First-principles data

- monoclinic ZrO2 (P21/c), Al on Zr's site next to a vacancy of O, charge +2, spin 1/2, on the O site with 3 Zr at a mean 2.09 Å, about C1 symmetry, nucleus: O with 3 Zr at 2.07 to 2.16 Å, 2.76 Å from the atom with the most spin: PBEsol on HSE06 geometries isotropic ¹⁷O hyperfine coupling a -4.83 MHz, axial ¹⁷O hyperfine coupling b (A∥ = a + 2b) -5.16 MHz, quadrupole coupling eQVzz/h of ¹⁷O -1.05 MHz, net spin on the atom (in its Voronoi cell) 0.032 electrons
- short-circuited Pt(111)/wurtzite AlN(0001)/Pt(111) capacitor, 8 cation planes thick, fcc Pt strained to fit the film, abrupt single-domain model, with 1 N added for each outermost cation at its top interface, polarized away from the top interface: r2SCAN+rVV10 (remark: not checked against measurements; an electrode reconstructed; an electrode reconstructed in the reference capacitor) shift of the top interface's electron barrier from the stoichiometric interface's 0.56 eV
- O diffusion along the (11-24)[1-100] symmetric tilt grain boundary in hcp Ru: RPBE (remark: the same calculation in r2SCAN missed its lab check) segregation energy from its most stable site in bulk Ru (negative if bound) -1.82 eV
- amorphous InGaZnO4 with an amorphous Al2O3 overlayer, added F atom (bonded to 2 Al at 1.85 to 2.01 Å with an angle of 152°; 4.9 Å into the amorphous Al2O3 from the interface) at an O vacancy with added 2 F (charge 0; 2.4 Å into the amorphous Al2O3 from the interface) in a stack: HSE06 ΔSCF (remark: atoms' shifts narrowly missed their lab check; one small model of the interface) core-level F 1s binding energy (on a scale that puts the mean O 1s line of the amorphous Al2O3 at 531 eV, calibrated to one measured line of each element) 685.21 eV
- Pd at the Σ11 (332)[1-10] symmetric tilt grain boundary in fcc Cu, substituting for Cu 1.1 Å from the boundary plane, one solute atom per 1.20 nm²: DFT (r2SCAN) (remark: this method missed its lab check) segregation energy from a substitutional site in bulk Cu (negative if bound) -0.10 eV
- Li-doped monoclinic HfO2 (P21/c) with Li on 6.25% of cation sites and charge-compensating vacancies on 4.69% of O sites, fully relaxed, single Hf30Li2O61 SQS: r2SCAN+rVV10 mean Born effective charge of Li 1.15 e, mean Born effective charge of Hf 5.03 e, mean Born effective charge of O -2.51 e
- In-Ga-Zn oxide (amorphous, 1:3:6 metal atomic ratio), O atom (bonded to 1 In, 1 Ga and 1 Zn; 2.88 Å from the defect) at an O vacancy (charge +2; the missing O was bonded to 1 Ga and 3 Zn; nearest metals Zn at 2.0 Å, Zn at 2.1 Å, Zn at 2.1 Å, Ga at 2.5 Å and Zn at 3.2 Å): DFT (r2SCAN) (remark: not checked against measurements; a learned potential made the glass; without the cell's charged background, about 0.2 eV higher per unit of positive charge; with the core hole its sign may differ) initial-state O 1s binding-energy shift (relative to its element's mean in the defect-free film) -0.07 eV, initial-state O 1s binding-energy shift (relative to the same atom without the defect) 0.17 eV
- bilayer of GaSe-type Ga2SeTe (Te-Ga-Ga-Se from the bottom) on SnSe2 in AbC BaaB stacking, sites labeled bottom to top, uppercase for anions and lowercase for cations, strained to the same lattice parameter: rev-vdW-DF2 (remark: not checked against measurements; rough, as the gap is nearly or fully closed) electrostatic potential step (vacuum above minus below) 81.9 mV, interlayer shear mode of rigid layers 13.3 cm-1, interlayer breathing mode of rigid layers 24.0 cm-1
- tungsten carbide (P-6m2), migration of the argon interstitial, host C pushed off its site and replaced by Ar in the relaxed initial state: PBEsol on rescaled r2SCAN geometries (remark: not checked against measurements; the small cell strains the interstitial, raising its energy; the small cell strains the saddle, raising its energy) migration barrier for diffusion in three dimensions (without zero-point energy) 3.11 eV, migration barrier for diffusion in three dimensions (with zero-point energy from r2SCAN) 3.10 eV
- gas-phase conversion of the N,N'-dimethylacetamidinate complex Ir(Me-amd)(CO)2 to IrH(Me-amd)(CH3)(CO)2 by oxidative addition of CH4, Me-amd: N,N'-dimethylacetamidinate: transition-state theory with Eckart tunneling on PBE0-D3(BJ)//ωB97X-D3(BJ) (remark: the same calculation in ωB97M-V missed its lab check on rates; may be far slower at low pressure) log10 of the rate constant in cm³ molecule⁻¹ s⁻¹ (100 °C, high-pressure limit) -33.2, log10 of the rate constant in cm³ molecule⁻¹ s⁻¹ (200 °C, high-pressure limit) -28.9, log10 of the rate constant in cm³ molecule⁻¹ s⁻¹ (300 °C, high-pressure limit) -26.0, log10 of the rate constant in cm³ molecule⁻¹ s⁻¹ (400 °C, high-pressure limit) -23.9
- gas-phase ion-pair formation e⁻ + IrCp(vtms)(CO) → Ir(vtms)(CO)⁺ (rearranged) + Cp⁻ + e⁻, vtms: vinyltrimethylsilane: PBE0-D3(BJ)//ωB97X-D3(BJ) (remark: not checked against measurements) thermochemical threshold energy at 0 K 8.91 eV
- ordered Hf0.5Zr0.5O2 (Pc), tungsten–gallium complex (W_Hf–Ga_Hf), polar orthorhombic, layer-by-layer Hf/Zr ordering on (001), defect charge 0, total spin 1/2, defect point group ≈ C1: DD-PBE0 on HSE06 geometries net spin on all the Ga atoms 0.00 electrons, net spin on all the Hf atoms 0.01 electrons, net spin on all the O atoms 0.21 electrons, net spin on all the W atoms 0.74 electrons, net spin on all the Zr atoms 0.04 electrons
- rock-salt tantalum monocarbide (Fm-3m), tungsten on the tantalum site (W_Ta): DFT (PBEsol) (remark: not checked against measurements) change in formation energy at a hydrostatic volume change of -1.5% -49 meV, change in formation energy at a hydrostatic volume change of +1.5% 48 meV, change in formation energy at -2% biaxial strain in the (001) plane -114 meV, change in formation energy at +2% biaxial strain in the (001) plane 103 meV, change in formation energy at -1% strain under uniaxial stress along [100] -22 meV, change in formation energy at +1% strain under uniaxial stress along [100] 24 meV
- o-hafnia (Pca2_1), vacancy–zirconium complex (V_O–Zr_Hf), charge +1, spin 1/2, on the O site with 3 Hf at a mean 2.10 Å, about C1 symmetry, nucleus: Hf with 6 O at 2.01 to 2.22 Å, 3.92 Å from the atom with the most spin: hybrid DFT (HSE06) (remark: the electron may be partly the host's own; the isotropic part lacks core polarization) isotropic ¹⁷⁷Hf hyperfine coupling a 49.6 MHz, axial ¹⁷⁷Hf hyperfine coupling b (A∥ = a + 2b) 7.10 MHz
- gas-phase insertion reaction of SiCl2 with Ti(CH3)Cl3 giving Ti(SiCl2CH3)Cl3: ωB97X-D3(BJ) Ti-C distance (broken bond, in the product) 3.67 Å, Ti-C Mayer bond order (broken bond, in the product) 0.02, Ti-Si distance (new bond in the product) 2.50 Å, Ti-Si Mayer bond order (new bond in the product) 0.92, Si-C distance (new bond in the product) 1.85 Å, Si-C Mayer bond order (new bond in the product) 1.18
- AlN(10-10) surface with every topmost Al capped by one NH2 and every topmost N by one H, adsorbed product of the step N-AlMe2* + N2H4 → N-AlMe(NHNH2)* + CH4 (earlier: AlMe3 monomer binds at N-H and loses Me as CH4), adsorbed at an areal density of 1.08/nm²: r2SCAN on r2SCAN+rVV10 geometries (remark: the product may have lower forms) shift of the vacuum level by the adsorbate (relative to the adsorbate-free surface) 0.03 eV
- amorphous In-Zn oxide (In:Zn = 1:3), O atom (bonded to 1 In and 3 Zn; 3.51 Å from the defect) at two interstitial H from a split H2 (charge 0; as one H on metal and a hydroxyl; the metals nearest to either H are Zn at 1.6 Å, Zn at 2.3 Å, Zn at 2.4 Å, Zn at 2.4 Å and Zn at 2.6 Å): DFT (r2SCAN) (remark: such values missed their lab check; a learned potential made the glass) quadrupole coupling C_Q of ¹⁷O -2.30 MHz, field-gradient asymmetry η 0.86
- a parallel bilayer of GaSe midway between AbbA BccB and AbbA CaaC stacking, at -4% biaxial strain, sites lettered from the bottom, anions in capitals: rev-vdW-DF2 (remark: not checked against measurements; sensitive to the choice of valence shells) energy relative to AbbA BccB stacking 11.50 meV per unit cell, interlayer spacing between the facing atomic planes 3.386 Å
- ditungsten nitride (I4_1/amd), isolated 1.18 nm thick (001) slab, 18 atomic planes thick, symmetric W-terminated slab cut 0.14 Å above the nearest underlying N layer, at 300 K, I ∥ the poorer-conducting in-plane <100> axis: RPBE on rescaled r2SCAN geometries (remark: not checked against measurements) ballistic conductance per width (Fermi level shifted by -0.2 eV) 9.20 G₀/nm, ballistic conductance per width (Fermi level shifted by -0.1 eV) 9.16 G₀/nm, ballistic conductance per width (Fermi level shifted by +0.1 eV) 8.09 G₀/nm, ballistic conductance per width (Fermi level shifted by +0.2 eV) 7.85 G₀/nm
- amorphous ternary oxide containing indium and gallium in a mole ratio of 1 to 2, O atom (bonded to 2 In and 1 Ga; 3.81 Å from the defect) at interstitial H (charge +1; as a hydroxyl; nearest metals Ga at 2.5 Å, In at 2.6 Å, Ga at 2.7 Å, Ga at 2.8 Å and In at 3.2 Å): DFT (r2SCAN) (remark: not checked against measurements; a learned potential made the glass; without the cell's charged background, about 0.2 eV higher per unit of positive charge; with the core hole its sign may differ) initial-state O 1s binding-energy shift (relative to its element's mean in the defect-free film) 0.19 eV, initial-state O 1s binding-energy shift (relative to the same atom without the defect) 0.14 eV
- substitutional N on the O site near the interface of Al2O3 on GaN(0001), 1.8 Å into the amorphous Al2O3 from interface 2, the N face, (000-1), of GaN against Al2O3, at a site bonded to 3 Al, Fermi level at the VBM of GaN, against N2 molecules and O2 molecules: HISS (remark: one site in one model; not checked against measurements) formation energy (charge +1) 4.42 eV, formation energy (charge 0) 5.25 eV
- reaction Co(acac)2* → Co(acac)* + acac* on Co/Si-terminated CoSi(100) precovered with 3.8 I per nm², 1.56 nm² cell, acac: acetylacetonate: optB88-vdW//rev-vdW-DF2 (remark: the same calculation in rev-vdW-DF2 missed its lab check on clean surfaces' barriers; the surface itself rearranges; the search may have missed a lower arrangement of the layer; a lower path may have been missed; only an estimate, as no saddle converged) energy of the transition state relative to the gas-phase reactant -1.93 eV
- bare Mo(110) slab, C atom (in C10H24N3W; bonded to 3 H and C; one of 6 alike) of reacted W(NtBu)2(NMe2)2 (split into C10H24N3W (on Mo) and C2H6N (on Mo)), adsorbed at an areal density of 0.65/nm²: r2SCAN on r2SCAN+rVV10 geometries (remark: other products may be lower; the hole is probably overscreened in this small cell; a charge-transfer final state, so the main line may lie higher) Bader charge of C (with the core hole, counting its charge) -1.10 e, adsorbate's gain of Bader electrons with the core hole (which overstates the charge transfer) 0.67
- amorphous SiO2 with 4.1 F/nm², etch step (*O)2SiF2 + CF3(g) → (*O)SiF2• + *OCF3 (CF3• breaking the Si-O back bond, from the O side; once the site has reacted with 1 HF), Si site, starting bonds (Å): F 1.56, F 1.57, O 1.60, O 1.60, cell 1.45 nm²: transition-state theory on ωB97M-V//r2SCAN+rVV10 with a CCSD(T) cluster correction (remark: this method missed its lab check on barriers; a structure isn't fully relaxed; one patch of a glass that a learned potential made; one site of one small amorphous model; semilocal DFT tends to lower or remove radicals' barriers; the surface is metastable, as it has a lower form) log10 of the rate of crossing the barrier in s⁻¹ (from the gas at 1 Torr, per free site, 25 °C) -60.8, log10 of the rate of crossing the barrier in s⁻¹ (from the gas at 1 Torr, per free site, 250 °C) -34.0, log10 of the rate of crossing the barrier in s⁻¹ (from the gas at 1 Torr, per free site, 600 °C) -19.6